The (1 1 -1) surface of WSi2 (C11b structure, unreconstructed, vicinal to (110), lowest-energy edge termination in PBEsol at midway chemical potentials, whose least coordinated atom is Si with 5 neighbours, with 1 more Si atom per period than the crystal and its terraces would have) was studied in PBEsol (remark: not checked against measurements), where its work function Φ equals 4.42 eV.
The reaction C4H12NSi* + H2O → C4H13NOSi + H* at a full inhibitor layer of bis(dimethylamino)dimethylsilane (bound by SiMe2(NMe2)2 + H* → SiC4H12N* + C2H7N; 1.7 per nm²) on amorphous HfO2 with 6.7×10¹⁴ OH/cm² (surface cell area 1.19 nm²) was studied in r2SCAN+rVV10 (remark: this method missed its lab check on layers' densities and losses; one patch of a glass that a learned potential made; the saddle covers only part of the step), where its ΔE‡ (from the adsorbed state) equals 1.43 eV and its ΔE‡ relative to the separated reactants equals 0.81 eV.
An O atom (neighbours In at 2.08 Å (which has 5 O), In at 2.11 Å (6 O), In at 2.16 Å (5 O)) in amorphous mixed oxide of indium, gallium and zinc in the atomic proportions 3:1:1 (defect-free, melt-quenched sample 3, broadened by 1 eV, energy scale aligned to the experimental peak of ZnO) was studied in r2SCAN with a full core hole (remark: not checked against measurements; a learned potential made the glass), where its X-ray absorption cross-section σ at O K-edge peak 1 of 3 equals 0.96 Mb, its X-ray absorption cross-section σ at the 2nd of 3 O K-edge peaks equals 1.02 Mb and its oxygen K-edge X-ray absorption cross section at peak 3 of 3 equals 0.37 Mb.
Within HSE06, Si-doped m-Hf0.5Zr0.5O2 (P21/c), 9.38 cat% Si (stress-free, Zr15Hf14Si3O64 SQS supercell, one configuration) (remark: the monoclinic phase is strongly distorted) is found to have a mean static relative permittivity at constant strain of 18.8, a minimum principal static dielectric constant (clamped, constant strain) of 16.3, an intermediate principal component of the static permittivity tensor (clamped) of 18.8 and an ε_max^S (static, largest principal value) of 21.5.
Within DD-PBE0 on HSE06 geometries, the complex formed by the hydrogen interstitial and a single vacancy in Si (charge 0, spin 1/2, about Cs symmetry, nucleus: H with 1 Si at 1.49 Å, part of the defect, 2.85 Å from the atom with the most spin) is found to have an isotropic component of the ¹H hyperfine tensor of 1.20 MHz, a ¹H anisotropic hyperfine constant b (A∥ = a + 2b) of 3.56 MHz and a Voronoi atomic spin population ρ of 0.046 electrons.
Ru in place of one Rh atom in the top plane of the Rh(100) surface was studied in rev-vdW-DF2 (remark: this method missed its lab check on pure metals), where its formation energy of substitutional Ru on the Rh site (referenced to the elemental solids) equals 0.44 eV and its ΔE_seg (this site minus the equivalent site at 3.7 Å depth) equals 0.38 eV.
Within r2SCAN+rVV10//rev-vdW-DF2, SiIN(C(CH3)(NCH3))(CH3)* → Me-amd* + SiI* on the Ru/Si-terminated (110) surface of CsCl-type RuSi (Me-amd: N,N'-dimethylacetamidinate) (remark: not checked against measurements) is found to have a surface reaction energy ΔE, each adsorbate in its own cell of 0.24 eV.
HNMe2 adsorbed on β-Si3N4(0001) with 6.0 F and 6.0 NH per nm² (coverage 0.67 per nm², intact) was studied in rev-vdW-DF2//r2SCAN+rVV10 (remark: not checked against measurements), where its electronic adsorption energy ΔE_ads, exothermic negative equals -0.50 eV.